Li2HgSiSe2Te2 (Fmm2) (+1.2% shear strain between [010] and [100]) was studied in HSE06 (remark: without LO-TO splitting), where its ω_max(Γ) equals 413 cm-1.
Within PBEsol, HgW8 (I4/mmm) (+2.4% uniaxial strain along [001]) (remark: without LO-TO splitting) is found to have an ω_max(Γ) of 211 cm-1.
Within HSE06, CaHInSi (P3m1) (on the lattice of CaInGeH) is found to have an avg. NN distance rNN of 2.250 Å and a ⟨dNN⟩ (Si site, 3-fold coordination) of 2.611 Å.
Cu4PtTa (F-43m) was studied in SevenNet-l3i5 (machine-learned potential), where its polycrystalline longitudinal sound velocity equals 4.413 km/s, its speed of sound (shear waves, polycrystal) equals 1.837 km/s and its ΘD (elastic) equals 262.6 K.
Within PBEsol, AlPdZr (P63/mmc) (on the lattice of ZrNiAl) is found to have a c-axis resistivity scaling figure of merit (ρ0λ) of 9.083 10⁻¹⁶ Ω m².
Within TASK, B2CaO6Sr2 (C2/m) (remark: doubtful) is found to have a direction-averaged hole mass mh (harmonic mean) of 1.797 m0.
Within PBEsol, CMn3Pt (P-4m2) is found to have a calculated electronic band gap of 0.00 eV.
Ta2CO (P3m1) was studied in AM05, where its calculated electronic band gap equals 0.00 eV.
Within PBEsol, Lu2Sn (P63/mmc) is found to have an average DOS within approximately ±0.2 eV of the Fermi level of 1.243 states/eV per atom, a G_Hill of 28.77 GPa, a Young's modulus (Voigt–Reuss–Hill average) of 75.60 GPa, a stiffness matrix element C11 of 112.1 GPa, a stiffness matrix element C12 of 79.60 GPa and a stiffness matrix element C13 of 23.40 GPa.
Within PBEsol, Ag2GeSTe2 (P3m1) is found to have an average DOS within approximately ±0.2 eV of the Fermi level of 0.591 states/eV per atom.
Within HSE06, hexagonal Si2W is found to have a frequency of the lowest Γ-point optical mode (negative values denote imaginary frequencies) of 164.9 cm-1.
Within r2SCAN, ordered Hf0.5Zr0.5O2 (I-4m2) is found to have a frequency of the lowest Γ-point optical mode (negative values denote imaginary frequencies) of 133.1 cm-1.
Pt3Mg (Cmmm) was studied in rev-vdW-DF2 (remark: without LO-TO splitting), where its ω_max(Γ) equals 274 cm-1.
Within RPA@r²SCAN, AuMoZr2 (Fm-3m) is found to have a ΔHf of -0.24 eV/atom.
Within r2SCAN, CrIr5 (Cmmm) is found to have a net spin moment of 0.18 Bohr magnetons per atom.
BeO2 (Pa-3) (-1% biaxial strain in the (001) plane) was studied in r²SCAN+D3(BJ)-ATM, where its static dielectric constant ε0 equals 14.4.
Hf2S (P-3m1) was studied in r2SCAN, where its lattice parameter a equals 3.430 Å, its unit cell dimension c equals 5.687 Å, its theoretical density equals 11.15 g/cm^3, its avg. NN distance rNN equals 2.592 Å and its mean Hf–neighbor distance (3 nearest neighbors) equals 2.592 Å. In the lab, Hf2S (P63/mmc) shows a density of 11 g/cm³ (x-ray).
Within r2SCAN, CdCu2S2SeSnTe (P1) is found to have a ΔHf of -0.44 eV/atom.
Ag5ScSr (I-4m2) was studied in PET-OMat-S (machine-learned potential), where its frequency of the lowest Γ-point optical mode (negative values denote imaginary frequencies) equals 45.85 cm-1.
Within HSE06, B2NP (Pmn21) (-2.25% uniaxial strain along [010]) is found to have a calculated electronic band gap of 1.50 eV.
Within PBEsol, Al3CuRu2 (P2/m) is found to have an average DOS within approximately ±0.4 eV of the Fermi level of 0.311 states/eV per atom and a highest Γ-point phonon frequency of the simulation cell of 391.5 cm-1.
KSe4S4 (I-4) was studied in r2SCAN (remark: doubtful: the cell and its end members may not have kept one structure), where its ΔE_mix vs. I-4m2 KS8 and I-4m2 KSe8 equals 22.54 meV per atom.
Hf2PTe2 (C2/m) was studied in BEEF-vdW, where its volume per atom equals 25.7 Å^3/atom.
Within HSE12s, N2NbV (Pmm2) is found to have an average DOS within approximately ±0.2 eV of the Fermi level of 0.057 states/eV per atom.
Within BEEF-vdW, SSn3Te2 (Cm) is found to have a volume per atom of 32.3 Å^3/atom.
Within PBEsol, C4Si2VW (P3m1) is found to have a ΔHf of 0.08 eV/atom.
Within PET-OMat-S (machine-learned potential), CsRbSeZn (F-43m) is found to have a stiffness matrix element C44 of 7.75 GPa, a Poisson's ratio (Voigt–Reuss–Hill average) of 0.286, a polycrystalline longitudinal sound velocity of 2.358 km/s, a speed of sound (shear waves, polycrystal) of 1.291 km/s and a ΘD (elastic) of 126.7 K.
Within LDA, 1T-HfSe2 (+3% shear strain between [1-100] and [0001]) is found to have a frequency of the lowest Γ-point optical mode (negative values denote imaginary frequencies) of 98.02 cm-1.
gamma′-AlPt3 was studied in r2SCAN (remark: without LO-TO splitting), where its ω_max(Γ) equals 214 cm-1.
ordered Sc0.5Ga0.5N (Cmmm) was studied in PBEsol, where its ΔHf equals -1.07 eV/atom.
B4Co4Mn3Ni (Amm2) was studied in SevenNet-0 (machine-learned potential), where its volume per atom equals 8.9 Å^3/atom.
Within LDA+SOC, Ni4SnZr (F-43m) is found to have a calculated electronic band gap of 0.00 eV.